Simulation summary

LiScSi2O6 (space group C2/c), (001) surface, 7.5 Å film; hybrid DFT (HSE06); mean nearest-neighbor separation: 1.670 Å; extent of the slab's atomic coordinates along the surface normal: 7.415 Å; minimum atomic pair distance r_min: 1.550 Å
LaTi2Ga4 (space group I4/mmm), (100) surface, 10.3 Å film; DFT (r2SCAN); mean nearest-neighbor separation: 2.731 Å; extent of the slab's atomic coordinates along the surface normal: 9.330 Å; minimum atomic pair distance r_min: 2.607 Å
tetragonal Y5SnSe4 (space group I4/m, No. 87), (100) face, 4.6 Å thick; DFT (r2SCAN); mean nearest-neighbor separation: 2.794 Å; extent of the slab's atomic coordinates along the surface normal: 4.197 Å; minimum atomic pair distance r_min: 2.700 Å
Mg3Sc3Pd2Au, (10-10) film, about 12 Å thick (on the ordered crystal's own axes), with In for the outermost Mg; DFT (PBEsol); mean nearest-neighbor separation: 2.704 Å; thickness excluding van der Waals radii: 10.82 Å; shortest interatomic distance between a substituted site and the remainder of the film: 2.728 Å
orthorhombic ordered Hf0.5Ti0.5Ge2 (space group Amm2, No. 38), (010) face, 7.4 Å thick; DFT (PBEsol); mean nearest-neighbor separation: 2.598 Å; extent of the slab's atomic coordinates along the surface normal: 6.234 Å; minimum atomic pair distance r_min: 2.510 Å
Zn2GaNO2 (space group Cmc21), (100) surface, 14.4 Å film; hybrid DFT (HSE06); mean nearest-neighbor separation: 1.915 Å; extent of the slab's atomic coordinates along the surface normal: 12.66 Å; minimum atomic pair distance r_min: 1.876 Å
rhombohedral Cr2GaC (space group R-3m, No. 166), (11-20) face, 4.3 Å thick; DFT (PBEsol); mean nearest-neighbor separation: 2.070 Å; extent of the slab's atomic coordinates along the surface normal: 2.923 Å; minimum atomic pair distance r_min: 1.872 Å
Ta3CSe3 (space group R-3), sheet, 1 layer; r2SCAN+D3(BJ); mean nearest-neighbor separation: 2.345 Å; thickness excluding van der Waals radii: 5.908 Å; cell parameter a: 5.701 Å
rhombohedral ordered In0.8Ga0.2Te0.6Se0.4 (space group R3m, No. 160), (010) face, 4.2 Å thick; DFT (PBEsol); mean nearest-neighbor separation: 2.778 Å; extent of the slab's atomic coordinates along the surface normal: 2.857 Å; minimum atomic pair distance r_min: 2.630 Å
orthorhombic Ca2Ag (space group Pnma, No. 62), (110) face, 5.3 Å thick; DFT (r2SCAN); mean nearest-neighbor separation: 2.979 Å; extent of the slab's atomic coordinates along the surface normal: 3.714 Å; minimum atomic pair distance r_min: 2.842 Å
trigonal GeI2 (space group P-3m1, No. 164), two-dimensional crystal, 4-layer-thick film; rev-vdW-DF2; mean nearest-neighbor separation: 3.017 Å; thickness excluding van der Waals radii: 24.32 Å; mean interlayer d-spacing: 6.930 Å
W2S2SeTe (space group Cm), sheet, 1 layer; HSE06+D3; mean nearest-neighbor separation: 2.461 Å; thickness excluding van der Waals radii: 3.539 Å; cell parameter a: 3.264 Å; cell length b: 5.616 Å